Calculated properties

- the aqueous cleavage of the Sc-N bond of Sc(OH)F(H2O)-NHSc(OH)2(H2O) (a cluster model of ScN) by HF2⁻, 3 further explicit waters, etchant at 1 mol/L, a path on which the metal first binds the new group: r2SCAN-D4/SMD//B3LYP-D4 (remark: this method missed its lab check; includes the metal's uptake of water; the metal may hold too few waters; forms with a further bridge, which can be much lower, were left out) Gibbs energy of the reactant complex relative to the separated reactants (25 °C) -84.9 kJ/mol, Gibbs energy of the first transition state relative to the separated reactants (Sc-F forms, 25 °C) -59.4 kJ/mol, Gibbs energy of the first intermediate relative to the separated reactants (with the bond whole and a new group other than water on the metal, 25 °C) -116.0 kJ/mol, Gibbs energy of the second transition state relative to the separated reactants (Sc-F forms, 25 °C) -87.4 kJ/mol, Gibbs energy of the second intermediate relative to the separated reactants (with the bond whole and a new group other than water on the metal, 25 °C) -141.1 kJ/mol, Gibbs energy of the third transition state relative to the separated reactants (Sc-N breaks and H transfer, 25 °C) -102.5 kJ/mol
- the reaction AlH(N(CH3)3)* → AlH* + N(CH3)3* on Al/Cu-terminated θ-CuAl2(101): rev-vdW-DF2 (remark: this method missed its lab check) activation barrier from the adsorbed reactant 0.78 eV
- HfZrO₄ (hafnium zirconate) (space group Pc), F-Sr pair (FO–SrHf), polar orthorhombic polymorph, (001) planes occupied alternately by hafnium and zirconium, net charge 0, electron spin 1/2, at the oxygen position averaging 2.11 Å from 2 Hf and 1 Zr, symmetry close to C1: r2SCAN on HSE06 geometries (remark: this charge is never the stable one; the defect's images may have set the spin's place) net spin on all the F atoms 0.00 electrons, net spin on all the Hf atoms -0.02 electrons, net spin on all the O atoms 1.03 electrons, net spin on all the Sr atoms 0.01 electrons, net spin on all the Zr atoms -0.01 electrons
- a single In adatom at a B step (with a triangular microfacet) of Pt(111): transition-state theory on RPBE with PBEsol's prefactor (remark: the same calculation in r2SCAN+rVV10 missed its lab check on barriers; the program warned about an electronic state; only a scale, as the barrier is under 3 kT) rate per path of hopping on the terrace (100 °C) 9.6e+10 s⁻¹, rate per path of hopping on the terrace (250 °C) 2.1e+11 s⁻¹, rate per path of hopping on the terrace (400 °C) 3.2e+11 s⁻¹